First-principles data

- freestanding (0001)-oriented film of wurtzite GaN (P63mc, 6 cation layers thick), 2×2 cell, with 4 × (NH2⁻ added on the positive face and H⁺ added on the negative face) per 35 Å² cell: r2SCAN+rVV10 (remark: not checked against measurements) mean bond length in cation plane 1 from the P+ surface 1.942 Å, mean bond length in cation plane 2 from the P+ surface 1.950 Å, mean bond length in cation plane 3 from the P+ surface 1.950 Å, mean bond length in cation plane 4 from the P+ surface 1.950 Å, mean bond length in cation plane 5 from the P+ surface 1.952 Å, mean bond length in cation plane 6 from the P+ surface 1.939 Å
- a free-standing (101) film of 8 cation layers cut from polar orthorhombic (Pca21) ZrO2, polar axis c, with 1 HF taken up on each face per 37 Å² cell: r2SCAN+rVV10 (remark: not checked against measurements; it may have no barrier to the lower form; only metastable) mean bond length in cation plane 1 from the P+ surface 2.089 Å, mean bond length in cation plane 2 from the P+ surface 2.125 Å, mean bond length in cation plane 3 from the P+ surface 2.140 Å, mean bond length in cation plane 4 from the P+ surface 2.132 Å, mean bond length in cation plane 5 from the P+ surface 2.135 Å, mean bond length in cation plane 6 from the P+ surface 2.137 Å
- free-standing (111) slab of nonpolar orthorhombic (Pbcn) HfO₂ with 5 cation layers, indexed on a 4.9 × 5.7 × 5.2 Å cell, at -1.5% biaxial strain, bare: r2SCAN+rVV10 (remark: not checked against measurements; it may have no barrier to the lower form; only metastable) average bond distance in metal layer 1 counting from the face with the higher vacuum energy 2.072 Å, average bond distance in metal layer 2 counting from the face with the higher vacuum energy 2.082 Å, average bond distance in metal layer 3 counting from the face with the higher vacuum energy 2.089 Å, average bond distance in metal layer 4 counting from the face with the higher vacuum energy 2.106 Å, average bond distance in metal layer 5 counting from the face with the higher vacuum energy 2.091 Å
- substrate-free Hf₀.₅Zr₀.₅O₂ film 8 cation layers thick, cut parallel to the (110) plane of the monoclinic P21/c crystal, Hf and Zr in alternate planes, with 1 HCl taken up on each face per 38 Å² cell: r2SCAN+rVV10 (remark: not checked against measurements; sensitive to the arrangement of H) average bond distance in metal layer 1 counting from the face with the higher vacuum energy 2.129 Å, average bond distance in metal layer 2 counting from the face with the higher vacuum energy 2.135 Å, average bond distance in metal layer 3 counting from the face with the higher vacuum energy 2.128 Å, average bond distance in metal layer 4 counting from the face with the higher vacuum energy 2.133 Å, average bond distance in metal layer 5 counting from the face with the higher vacuum energy 2.134 Å, average bond distance in metal layer 6 counting from the face with the higher vacuum energy 2.128 Å